First-principles data

Compound  Symmetry  System  Method  Remark  Result
MnCaGe  P4/nmm, tetragonal  -  r²SCAN  -  thermal expansion coefficient along the a axis at 300 K 14.6 ppm/°C; α_b (300 K) 14.6 ppm/°C; linear thermal expansion coefficient along the c axis at 300 K 13.1 ppm/°C
Sr3In2F12  P4/mbm  -  r²SCAN  without LO-TO splitting  highest optical phonon frequency at Γ 489 cm⁻¹
ordered Ba0.5Sr0.5MnO3  P63/mmc, hexagonal  at 300 kelvin  r²SCAN+U  -  phonon thermal conductivity (κ_ph) 4.7 W/mK; lattice thermal conductivity without isotope scattering 4.7 W/mK; lattice thermal conductivity including grain-boundary scattering (100 nm grains) 3.8 W/mK; phononic thermal diffusivity 1.8 mm²/s; isochoric heat capacity Cv 2.65 MJ/(m³ K); heat-capacity-weighted mean anharmonic linewidth relative to frequency (%) 2.0
Ca5(BO3)3F  Cm  -  r²SCAN  -  α_e 3.48; electron-polaron binding energy E_b 194 meV; e⁻ polaron eff. mass 1.3 mₑ; hole Fröhlich parameter α_h 8.86; average LO phonon energy 53 meV
La2CaSe4  I-42d, tetragonal  -  r²SCAN+rVV10  -  root mean square atomic displacement (Ca, ∥ c, 298 K) 0.138 Å; u_rms,⊥c(Ca, 298 K) 0.099 Å; root mean square atomic displacement (La, ∥ c, 298 K) 0.086 Å; u_rms,⊥c(La, 298 K) 0.089 Å; root mean square atomic displacement (Se, ∥ c, 298 K) 0.093 Å; u_rms,⊥c(Se, 298 K) 0.092 Å
V3Ca2O8  P63, hexagonal  -  r²SCAN+U  -  E_form -2.74 eV per atom
W2GdRbO8  C2/c, monoclinic  -  HSE  -  high-frequency dielectric constant ε_∞ 3.91; n 1.98; birefringence 0.052; normal-incidence reflectivity from ε_∞ 0.108; electronic part of the polarisability (α_el) 19.2 Å³ per formula unit
β-Y2NCl3  C2/m  at 300 K  r²SCAN  -  phonon thermal conductivity (κ_ph) 4.0 W/mK; lattice thermal conductivity without isotope scattering 4.1 W/mK; lattice thermal conductivity including grain-boundary scattering (100 nm grains) 3.0 W/mK; phononic thermal diffusivity 2.5 mm²/s; isochoric heat capacity Cv 1.60 MJ/(m³ K); heat-capacity-weighted mean anharmonic linewidth relative to frequency (%) 1.7
ordered SrPd2Ga1.5Al0.5  P-4m2, tetragonal  -  r²SCAN  -  high-energy cut-off of the phonon spectrum 31 meV
RhBi2AgO6  R3, rhombohedral  -  r²SCAN+SOC  The undoped crystal's own electrons and holes change the coefficient by 10 μV/K or more up to 10¹⁹ per cm³ at 300 K, up to 10²⁰ at 600 K and up to 10²¹ at 900 K, and the second set's often at heavier doping and lower temperature too. Those values, of which some even have their sign reversed, hang on the gap, and on giving electrons and holes the same relaxation time. r2SCAN usually makes a gap too narrow. HSE06 gives these bands a gap of 0.86 eV  a-axis electrical conductivity per relaxation time σ/τ of the undoped material at 300 K 0.073 ×10¹⁸ per Ω m s; a-axis electrical conductivity per relaxation time σ/τ of the undoped material at 600 K 1.8 ×10¹⁸ per Ω m s; a-axis electrical conductivity per relaxation time σ/τ of the undoped material at 900 K 6.2 ×10¹⁸ per Ω m s; undoped conductivity σ along lattice vector c divided by scattering time τ at 300 K 0.047 ×10¹⁸ per Ω m s; undoped conductivity σ along lattice vector c divided by scattering time τ at 600 K 1.2 ×10¹⁸ per Ω m s; undoped conductivity σ along lattice vector c divided by scattering time τ at 900 K 4.1 ×10¹⁸ per Ω m s
Zn2GeAs4  Pnma, orthorhombic  -  r²SCAN  -  average phonon frequency of the Zn atoms 131 cm⁻¹; average phonon frequency of the Ge atoms 192 cm⁻¹; average phonon frequency of the As atoms 172 cm⁻¹
MgZnSe2  P3m1  holes  r²SCAN+SOC  -  maximum PF/τ at 300 K 6.9 ×10¹⁰ W/(m K² s); maximum PF/τ at 600 K 19 ×10¹⁰ W/(m K² s); maximum PF/τ at 900 K 36 ×10¹⁰ W/(m K² s)